Calculated properties

When the potassium rhodium telluride KRhTe2 in R-3m is calculated with DFT (r2SCAN), the crystallographic density D_x is 5.86 g/cm³ and the energy relative to competing phases is 1 meV per atom.